Calculated properties

r2SCAN predicts that ordered Pd<sub>2</sub>AgAl<sub>0.5</sub>Ga<sub>0.5</sub> (Pmmm) (superlattice with a 2 + 2 repeat) has a mean bond length at the Al site for 12-fold coordination of 2.689 Å.